First-principles data

When bond cleavage in CH3CH2OH* to yield CH2CH2OH* and H* on Mo(110) with an acetylacetonate adlayer of 2.3 ligands nm⁻² (1.75 nm² cell, acac: acetylacetonate) is calculated with harmonic transition-state theory on r2SCAN+rVV10//rev-vdW-DF2 (remark: the same calculation in rev-vdW-DF2 missed its lab check on clean surfaces' barriers; the layer has a lower arrangement that the search missed; any barrier to entering the layer is left out), the log10 of the reactive sticking probability at 300 °C, assuming no blocking by the layer is -2.4.
When the reaction HI* → H* + I* on Ru(0001) precovered with 9.8 CO per nm² (1.02 nm² cell) is calculated with harmonic transition-state theory on rev-vdW-DF2 (remark: this method missed its lab check on clean surfaces' barriers; any barrier to entering the layer is left out; the saddle is mainly another motion than the bond's breaking), the log10 of the reactive sticking probability at 300 °C, assuming no blocking by the layer is 0.0.
When scission of surface-bound RhCl(PF3)2 into surface-bound RhCl(PF3) and PF3 on Rh(211) predosed with Cl to 5.6 atoms/nm² (periodic surface cell of 1.78 square nanometres) is calculated with harmonic transition-state theory on rev-vdW-DF2 (remark: this method missed its lab check on clean surfaces' barriers; may be too fast, as any rise to the separated fragments isn't counted), the log10 of the reactive sticking probability at 300 °C, assuming no blocking by the layer is 0.0.
We ran harmonic transition-state theory on RPBE//rev-vdW-DF2 on the reaction Ir(MeCp)(cod)* → Ir(cyclo[C(CH2)CHCHCHCH])(cod)* + H* on Ir(211) precovered with 7.7 NH per nm² (1.82 nm² cell, cod: 1,5-cyclooctadiene) (remark: may be too fast, as any rise to the separated fragments isn't counted) and found that its log10 of the reactive sticking probability at 300 °C, assuming no blocking by the layer is -21.2.
When the reaction Al(C2H5)3* → Al(C2H5)2* + C2H5* on Al-terminated RuAl(100) precovered with 2.5 (EtCp) per nm² (periodic surface cell of 1.61 square nanometres) is calculated with harmonic transition-state theory on RPBE//rev-vdW-DF2 (remark: the barrier may be far too high, as the path may not begin at the reactant's lowest pose; the layer rearranges into a higher form than its reference, and a lower one may exist; the search may have missed a lower arrangement of the layer; any barrier to entering the layer is left out; no saddle, and the path may rise further; may be too fast, as any rise to the separated fragments isn't counted), the log10 of the reactive sticking probability at 300 °C, assuming no blocking by the layer is -25.5.
When the reaction Co(CO)3(NO)* → Co(CO)3* + NO* on Si-terminated CoSi2(111) precovered with 5.4 N per nm² (1.12 nm² cell) is calculated with harmonic transition-state theory on optB88-vdW//rev-vdW-DF2 (remark: the same calculation in rev-vdW-DF2 missed its lab check on clean surfaces' barriers; the layer has a lower arrangement that the search missed; the barrier may be too high, as the path starts above the reactants' lowest state; the saddle has no imaginary mode on a rigid slab; the surface itself rearranges; the layer rearranges into a higher form than its reference, and a lower one may exist; may include a further rebuilding of the surface; the layer is metastable), the log10 of the reactive sticking probability at 300 °C, assuming no blocking by the layer is 0.0.
When the reaction AlH3(N(CH3)3)* → AlH3* + N(CH3)3* on Al-terminated Al3Ta(110) precovered with 5.7 I per nm² (periodic surface cell of 1.4 square nanometres) is calculated with harmonic transition-state theory on optB88-vdW//rev-vdW-DF2 (remark: the same calculation in rev-vdW-DF2 missed its lab check on clean surfaces' barriers; the surface itself rearranges; the layer rearranges into a higher form than its reference, and a lower one may exist; only an estimate, as no saddle converged; may be too fast, as any rise to the separated fragments isn't counted), the log10 of the reactive sticking probability at 300 °C, assuming no blocking by the layer is -0.7.
When the reaction Ni(CH2CHCH2)2* → Ni(CH2CHCH2)* + CH2CHCH2* on Al/Ni-terminated NiAl(110) precovered with 22.4 Ni per nm² (0.94 nm² cell) is calculated with harmonic transition-state theory on RPBE//rev-vdW-DF2 (remark: the barrier may be too high, as the path starts above the reactants' lowest state; the saddle has no imaginary mode on a rigid slab; the surface itself rearranges; the layer rearranges into a higher form than its reference, and a lower one may exist; the saddle is mainly another motion than the bond's breaking; may be too fast, as any rise to the separated fragments isn't counted), the base-10 logarithm of the reactive sticking coefficient at 300 °C is 0.0.